{"compound": "Ba2AuZn2", "space_group": "C2/m", "method": "r²SCAN", "resistivity times mean free path along worst axis [×10⁻¹⁶ Ω m²]": 34.5}
{"compound": "Sc-Fe-Sn compound Sc6FeSn2", "space_group": "P-62m, no. 189", "method": "r²SCAN", "resistivity times mean free path along worst axis [×10⁻¹⁶ Ω m²]": 163, "spin polarisation of current [%]": -36}
{"compound": "Ba-Pt-In compound Ba3PtIn2", "space_group": "C2/c, no. 15", "method": "r²SCAN", "resistivity times mean free path along worst axis [×10⁻¹⁶ Ω m²]": 82.0}
{"compound": "lanthanum platinum phosphide La2PtP", "space_group": "R-3m, no. 166", "method": "r2SCAN+rVV10", "resistivity times mean free path along worst axis [×10⁻¹⁶ Ω m²]": 21.2}